DFT results

Formula  System  Functional  Remark  Result
amorphous indium gallium oxide with an atomic In:Ga ratio of 1:5  Ga atom (bonded to 4 O; 3.34 Å from the defect) at an O vacancy (charge +2; the missing O was bonded to 1 In and 2 Ga; nearest metals In at 2.3 Å, Ga at 2.5 Å, Ga at 2.9 Å, Ga at 3.1 Å and Ga at 3.3 Å)  LAK on r2SCAN geometries  such values missed their lab check; a learned potential made the glass; includes a lasting rearrangement of the glass  ⁷¹Ga NMR quadrupolar coupling parameter C_Q -15.9 MHz
amorphous gallium zinc oxide with an atomic Ga:Zn ratio of 2:1  Ga atom (bonded to 4 O and 1 H; to 4 O without the defect; 2.10 Å from the defect) at an O vacancy with one H 2.0 Å away (charge -1; as H on metal; the missing O was bonded to 2 Ga and 2 Zn; the metals nearest to the vacant site are Ga at 1.5 Å, Zn at 1.6 Å, Ga at 2.0 Å, Zn at 2.7 Å and Zn at 2.8 Å)  HSE06 on r2SCAN geometries  such values missed their lab check; a learned potential made the glass; metals trap two of the electrons  ⁷¹Ga NMR quadrupolar coupling parameter C_Q 14.2 MHz
amorphous indium gallium oxide with an atomic In:Ga ratio of 1:2  Ga atom (bonded to 4 O; 3.40 Å from the defect) at interstitial H (charge -1; as H on metal; nearest metals Ga at 1.7 Å, In at 2.1 Å, Ga at 2.5 Å, Ga at 3.1 Å and Ga at 3.4 Å)  r2SCAN  such values missed their lab check; a learned potential made the glass; usually not the lowest form at this charge  ⁷¹Ga NMR quadrupolar coupling parameter C_Q 16.2 MHz; EFG asymmetry parameter η 0.40
amorphous gallium zinc oxide with an atomic Ga:Zn ratio of 1:1  Ga atom (bonded to 4 O at 1.85 to 1.93 Å), pristine, quenched model 4  r2SCAN  such values missed their lab check; a learned potential made the glass; the sign means little, as η is near 1  ⁷¹Ga NMR quadrupolar coupling parameter C_Q 17.9 MHz; EFG asymmetry parameter η 0.92
amorphous In-Ga oxide (In:Ga = 3:1)  Ga atom (bonded to 5 O at 1.88 to 2.03 Å), defect-free, quenched sample 7  r2SCAN  such values missed their lab check; a learned potential made the glass  ⁷¹Ga NMR quadrupolar coupling parameter C_Q -20.4 MHz; EFG asymmetry parameter η 0.54
a-InGaZnO (In:Ga:Zn = 3:2:1)  Ga atom (bonded to 5 O; to 4 O without the defect; 3.93 Å from the defect) at an O vacancy (charge 0; the missing O was bonded to 3 In and 1 Ga; nearest metals In at 1.9 Å, In at 2.1 Å, In at 2.4 Å, Ga at 2.4 Å and Ga at 3.7 Å)  HSE06 on r2SCAN geometries  such values missed their lab check; a learned potential made the glass; it may ionize in a larger cell  ⁷¹Ga NMR quadrupolar coupling parameter C_Q -8.2 MHz
amorphous In-Ga-Zn oxide (In:Ga:Zn = 1:1:2)  Ga atom (bonded to 4 O at 1.81 to 1.87 Å), defect-free, quenched sample 7  r2SCAN  such values missed their lab check; a learned potential made the glass  ⁷¹Ga NMR quadrupolar coupling parameter C_Q 18.9 MHz; EFG asymmetry parameter η 0.42
amorphous phase of InGaZnO4 (3 K/ps quench)  Ga atom (with a share of the trapped electrons; neighbours O at 1.83 and 1.90 Å; H at 1.65 Å; nearest metal In at 2.86 Å; 1.37 Å from the defect) at an O vacancy with one H 2.3 Å away (charge -1; as H on metal; the missing O was bonded to 2 In and 1 Ga; the metals nearest to the vacant site are Ga at 1.4 Å, In at 1.8 Å, In at 2.2 Å, Ga at 3.3 Å and Zn at 3.5 Å)  LAK on r2SCAN geometries  such values missed their lab check; a learned potential made the glass; metals trap two of the electrons, and in HSE06 such forms are almost never as stable as charge +1  ⁷¹Ga NMR quadrupolar coupling parameter C_Q 11.7 MHz; EFG asymmetry parameter η 0.51
amorphous indium gallium oxide with an atomic In:Ga ratio of 1:1  Ga atom (bonded to 5 O at 1.86 to 2.05 Å), pristine, quenched model 5  HSE06 on r2SCAN geometries  such values missed their lab check; a learned potential made the glass  ⁷¹Ga NMR quadrupolar coupling parameter C_Q -14.8 MHz
amorphous Ga-Zn oxide (Ga:Zn = 1:2)  Ga atom (bonded to 4 O; 2.63 Å from the defect) at an O vacancy holding two H (charge +2; as one H on metal and a hydroxyl; the missing O was bonded to 4 Zn; nearest metals Zn at 1.8 Å, Zn at 1.9 Å, Zn at 2.1 Å, Zn at 2.4 Å and Zn at 3.4 Å)  LAK on r2SCAN geometries  such values missed their lab check; a learned potential made the glass  ⁷¹Ga NMR quadrupolar coupling parameter C_Q 13.1 MHz
amorphous In-Ga-Zn oxide (In:Ga:Zn = 1:4:1)  Ga atom (bonded to 4 O; to 5 O without the defect; 3.10 Å from the defect) at interstitial H (charge -1; as a hydroxyl; nearest metals Ga at 2.4 Å, Ga at 2.7 Å, In at 2.8 Å, In at 3.0 Å and Ga at 3.1 Å)  HSE06 on r2SCAN geometries  such values missed their lab check; a learned potential made the glass; metals trap two of the electrons, and in HSE06 such forms are almost never as stable as charge +1  ⁷¹Ga NMR quadrupolar coupling parameter C_Q 15.9 MHz
a-InGaZnO (In:Ga:Zn = 2:1:2)  Ga atom (bonded to 4 O at 1.81 to 1.88 Å), pristine, quenched model 5  r2SCAN  such values missed their lab check; a learned potential made the glass  ⁷¹Ga NMR quadrupolar coupling parameter C_Q -14.7 MHz; EFG asymmetry parameter η 0.78
amorphous Ga2O3  Ga atom (bonded to 4 O; 3.00 Å from the defect) at an O vacancy holding one H (charge -1; as H on metal; the missing O was bonded to 3 Ga; nearest metals Ga at 1.9 Å, Ga at 1.9 Å, Ga at 2.0 Å, Ga at 2.6 Å and Ga at 3.2 Å)  HSE06 on r2SCAN geometries  such values missed their lab check; a learned potential made the glass; metals trap two of the electrons  ⁷¹Ga NMR quadrupolar coupling parameter C_Q 19.3 MHz
amorphous gallium zinc oxide with an atomic Ga:Zn ratio of 1:5  Ga atom (neighbours O at 1.83, 1.84, 1.85 and 1.90 Å; nearest metal Zn at 2.73 Å; 3.41 Å from the defect) at interstitial H (charge +1; as a hydroxyl; nearest metals Zn at 2.5 Å, Zn at 2.5 Å, Zn at 2.6 Å, Zn at 2.8 Å and Zn at 2.9 Å)  r2SCAN  such values missed their lab check; a learned potential made the glass; includes a lasting rearrangement of the glass  ⁷¹Ga NMR quadrupolar coupling parameter C_Q 17.9 MHz; EFG asymmetry parameter η 0.44
amorphous indium gallium oxide with an atomic In:Ga ratio of 2:1  Ga atom (bonded to 5 O; 3.85 Å from the defect) at an O vacancy holding one H (charge -1; as H on metal; the missing O was bonded to 2 In and 1 Ga; nearest metals Ga at 1.5 Å, In at 2.0 Å, In at 2.6 Å, In at 3.2 Å and Ga at 3.2 Å)  r2SCAN  such values missed their lab check; a learned potential made the glass; it may ionize in a larger cell; metals trap two of the electrons, and in HSE06 such forms are almost never as stable as charge +1  ⁷¹Ga NMR quadrupolar coupling parameter C_Q 9.1 MHz; EFG asymmetry parameter η 0.69
amorphous gallium zinc oxide with an atomic Ga:Zn ratio of 5:1  Ga atom (bonded to 5 O; 2.74 Å from the defect) at an O vacancy holding one H (charge +1; as H on metal; the missing O was bonded to 3 Ga; nearest metals Ga at 1.7 Å, Ga at 2.7 Å, Ga at 2.8 Å, Ga at 3.1 Å and Ga at 3.4 Å)  r2SCAN  such values missed their lab check; a learned potential made the glass; the sign means little, as η is near 1  ⁷¹Ga NMR quadrupolar coupling parameter C_Q 31.4 MHz; EFG asymmetry parameter η 0.94